Calculated properties

[RPBE] Zn4TeO3 in P-43m (remark: doubtful: it includes the strain energy of another functional's geometry): ΔHf = -0.84 eV per atom
[r2SCAN meta-GGA] Na2WO4 in Fd-3m, neutral Na-on-W antisite, 56-atom cell: total spin magnetic moment of the cell = 5 μB, largest local magnetic moment (spin contribution) = 1.065 μB
[HSE06 hybrid DFT] alpha-tungsten trioxide(100) surface in #130, thickness t = 13.1 Å: ionization energy = 9.73 eV
[DFT (PBEsol)] Cu2ScZr(110) surface in #123, thickness t = 6.8 Å: D(E) averaged from about 0.2 eV below to about 0.2 eV above EF = 1.141 states/eV per atom
[DFT (PBEsol)] C5Si4Sn in #160, neutral tin-on-silicon antisite defect (site 1 of 4), 40 atoms/cell: average outward breathing displacement of the defect's nearest neighbours = 0.179 Å, max. displacement of host atoms = 0.254 Å
[DFT-LDA] HfZrN2Cl2 in R3m, neutral Zr vacancy, 24-atom cell: calculated widest gap in the density of states around EF = 2.107 eV, calculated gap between the highest occupied and lowest unoccupied levels = 0.079 eV
[DFT-LDA] copper, film with its surfaces parallel to the (110) planes, ca. 10 Å thick, outermost copper exchanged for nickel (remark: doubtful): vacuum work function = 4.39 eV
[HSE06@PBE] scheelite-type strontium molybdate(001) surface, thickness t = 9.1 Å: calculated lowest direct band-gap energy E_dir = 5.508 eV
[PBE+D3(BJ)] Hf2Se5TeZr in #8 (remark: doubtful): D(E) averaged from about 0.2 eV below to about 0.2 eV above EF = 0.117 states/eV per atom
[PW91] Ga8PtZn, film with its surfaces parallel to the (010) planes, thickness t ≈ 12 Å (ordered-cell indices), Al substitution at the outermost Ga sites: vacuum work function = 3.95 eV
[r2SCAN meta-GGA] Al2BN3 in #8 (remark: doubtful: it includes the strain energy of another functional's geometry): ΔHf = -1.34 eV per atom
[MS2] Al2LiPd in #225: D(E) averaged from about 0.4 eV below to about 0.4 eV above EF = 0.223 states/eV per atom
[DFT (PBE)] MnP-type zirconium monotelluride(100) surface, thickness t = 7.4 Å: specific surface energy = 0.98 J m⁻²
[EAM (force field)] Mo2W3(100) surface in #12, thickness t = 19.2 Å: specific surface energy = 3.01 J m⁻²
[PET-OMat-S (machine-learned potential)] CN5Ti6(010) surface in #12, thickness t = 9.0 Å: specific surface energy = 2.56 J m⁻²
[DFT-LDA] NiRu in #12: ΔHf = 0.09 eV per atom